{"formula": "*BHF → *BF + *H over Mo(111)", "xc": "harmonic transition-state theory on RPBE//rev-vdW-DF2", "base-10 logarithm of the forward reaction rate constant in s⁻¹ at 200 °C": 12.5, "base-10 logarithm of the forward reaction rate constant in s⁻¹ at 300 °C": 12.6, "base-10 logarithm of the forward reaction rate constant in s⁻¹ at 400 °C": 12.8, "log10 of the reverse rate constant in s⁻¹ at 300 °C, per site at unit coverages": 9.0}
{"formula": "Pca2_1 ZrO2:(Y,Ga) with 3.12% Y and 3.12% Ga on the cation sublattice and 1.56% charge-compensating V_O on the O sublattice", "case": "stress-free, one quasi-random Zr30YGaO63 cell, single domain, axis 1 the long one and 3 along the polarization as counted from fluorite", "xc": "PBEsol", "remark": "not checked against measurements", "stiffness tensor element c44 [GPa]": 71, "stiffness tensor element c55 [GPa]": 70, "stiffness tensor element c66 [GPa]": 106}
{"formula": "amorphous oxide with a metal composition of In:Ga:Zn = 5:1:3", "case": "Zn atom (neighbours O at 1.91, 1.98, 1.99 and 2.32 Å; nearest metal Ga at 2.91 Å; 4.74 Å from the defect) at an O vacancy holding one H (charge 0; as H on metal; the missing O was bonded to 2 In, 1 Ga and 1 Zn; nearest metals In at 2.0 Å, In at 2.0 Å, In at 2.6 Å, In at 3.3 Å and Ga at 3.5 Å)", "xc": "r2SCAN", "remark": "a learned potential made the glass; the structure isn't a minimum in HSE06; it may ionize in a larger cell; this form is never the stable one in HSE06", "s-projected atomic spin population (PAW sphere) [electrons]": 0.009, "p-projected spin density integrated over the atomic PAW sphere [electrons]": 0.004, "d component of the site-projected spin magnetisation (PAW sphere) [electrons]": -0.001}
{"formula": "pristine (0001) face of the α polymorph of Al2O3", "case": "ordered monolayer of the phosphonic acid C4H11O3P (R-PO(OH)2 → RPO3H* + H*, R = butyl, H* on a surface anion), 5.11 molecules per nm², 1 per cell", "xc": "BEEF-vdW on rev-vdW-DF2 geometries", "remark": "not checked against measurements; protons moved, so the layer isn't quite the equation's product; includes a rearrangement of the surface", "reaction energy per molecule relative to the uncoated surface and gas-phase molecules (negative = favorable) [eV]": -2.99}
{"formula": "cleavage of bromine from surface-bound SiBr4, with SiBr3 and Br both staying adsorbed, on Mo3Si(110) terminated by silicon", "xc": "harmonic transition-state theory on RPBE//rev-vdW-DF2", "remark": "DFT didn't follow the whole path; the reactant is unbound in this method, so this means little", "base-10 logarithm of the forward reaction rate constant in s⁻¹ at 200 °C": 10.5, "base-10 logarithm of the forward reaction rate constant in s⁻¹ at 300 °C": 10.9, "base-10 logarithm of the forward reaction rate constant in s⁻¹ at 400 °C": 11.1}
{"formula": "neutral Be atom interacting with a neutral Co atom in vacuum", "case": "lowest electronic state found, positive if the Co end is positive", "xc": "scalar-relativistic r2SCAN", "dipole moment μ at an interatomic distance of 0.35 Å [D]": -1.85, "dipole moment μ at an interatomic distance of 0.4 Å [D]": -2.13, "dipole moment μ at an interatomic distance of 0.45 Å [D]": -2.35, "dipole moment μ at an interatomic distance of 0.5 Å [D]": -2.54, "dipole moment μ at an interatomic distance of 0.6 Å [D]": -2.89, "dipole moment μ at an interatomic distance of 0.7 Å [D]": -3.02}
{"formula": "4H-SiC", "case": "indium dopant on a carbon site (In_C), on the 2b site with 4 Si neighbours at a mean 1.88 Å", "xc": "r2SCAN", "remark": "this charge state isn't settled", "Bader charge of the In atom in charge state +3 [e]": 0.05, "Bader charge of the In atom in charge state +2 [e]": -0.16, "Bader charge of the In atom in charge state +1 [e]": -0.32}
{"formula": "aqueous cleavage of the Si-O bond of SiF2-O in the ring SiF2O(SiH2O) (a cluster model of strained SiO2) by acid hydrolysis with H3O⁺", "case": "3 further explicit waters, etchant at 1 mol/L, associative path", "xc": "ωB97M-V/C-PCM//B3LYP-D4", "remark": "this method missed its lab check; no saddle was found, so a constrained structure stands in for it; probably too high, as the hydronium must stay beside the bond", "G_rel of the 1st TS (forming Si–O bond, 25 °C, zero at separated reactants) [kJ mol⁻¹]": 38.8}
{"formula": "gaseous HfOCl", "case": "name: chlorooxohafnium", "xc": "ωB97M-V without VV10//ωB97X-D3(BJ)", "permanent electric dipole moment [D]": 4.43}
{"formula": "O_i defect in amorphous In-Ga-Zn oxide, cation ratio In:Ga:Zn = 1:1:2", "case": "charge -2, as an oxide ion, with O bonded to Zn at 1.90 Å, Zn at 1.95 Å, Zn at 2.00 Å, In at 2.27 Å", "xc": "r2SCAN", "remark": "a learned potential made the glass", "ω_max of the defect (harmonic, host fixed) [cm^-1]": 614, "Bader charge on that O atom [e]": -1.31}
{"formula": "adsorbate-free Rh (111) facet", "case": "Co atom (in C2CoNO3; bonded to N and 2 C, and to 3 Rh of the surface) of reacted Co(CO)3(NO) (split into C2CoNO3 (on Rh) and CO (on Rh)), coverage 1.01 per nm²", "xc": "r2SCAN+rVV10", "remark": "other products may be lower", "r(Co-N) [Å]": 1.62, "distance from Co to its nearest bonded C neighbour [Å]": 1.92, "longest Co–C bond length [Å]": 1.93, "min. Co-Rh bond length (to surface) [Å]": 2.46, "d_max(Co–Rh_surf) [Å]": 2.53, "vertical distance above the highest heavy atom of the adsorbate-free surface [Å]": 2.0}
{"formula": "first intermediate in the aqueous cleavage of the Al-O bond of Al(OH)2(H2O)-OSi(OH)3 (a cluster model of a silicate of Al) by NH3", "case": "3 further explicit waters, etchant at 1 mol/L, a path on which the metal first binds the new group; at this point: with the bond whole and a new group other than water on the metal", "xc": "ωB97M-V/SMD//B3LYP-D4", "WBI(Al–O_leaving)": 0.60, "IAO charge on the central Al atom [e]": 1.55, "leaving-oxygen IAO charge [e]": -1.07, "WBI of the newly formed Al–N bond": 0.41}